Calculated properties

When BaHfAs2 (P63/mmc) is calculated with hybrid DFT (HSE06), the density of electronic states g(E) within roughly 0.4 eV on either side of the Fermi level is 0.099 states/eV per atom. We ran HSE12 on tetragonal Ba4O10Sc3 (I4/mmm, No. 139) and found that its density of electronic states g(E) within roughly 0.4 eV on either side of the Fermi level is 0.567 states/eV per atom. When Ca replacing W (CaW) in orthorhombic P2W (1-in-12 replacement) is calculated with hybrid DFT (HSE06), the density of electronic states g(E) within roughly 0.4 eV on either side of the Fermi level is 0.166 states/eV per atom. When tetragonal Al2Ir3Ta (P4/mmm, No. 123) is calculated with DFT (PBEsol), the density of electronic states g(E) within roughly 0.4 eV on either side of the Fermi level is 0.299 states/eV per atom. We ran SOGGA on a neutral Ta vacancy defect (VTa) in tetragonal CoRhTaZn (I-4m2, No. 119) (supercell of 32 atoms) and found that its density of electronic states g(E) within roughly 0.4 eV on either side of the Fermi level is 0.557 states/eV per atom. When a neutral Ca vacancy defect (VCa) (site 1 of 3) in tetragonal Ca3Y (P4/nmm, No. 129) (supercell of 32 atoms) is calculated with DFT-LDA, the density of electronic states g(E) within roughly 0.4 eV on either side of the Fermi level is 1.290 states/eV per atom. When tetragonal GeLa2Ni2Si (P4mm, No. 99) is calculated with optB88-vdW, the density of electronic states g(E) within roughly 0.4 eV on either side of the Fermi level is 0.806 states/eV per atom. When a neutral N vacancy defect (VN) in trigonal LaNO2Sc2 (P-3m1, No. 164) (supercell of 24 atoms) is calculated with DFT (r2SCAN), the density of electronic states g(E) within roughly 0.4 eV on either side of the Fermi level is 0.340 states/eV per atom.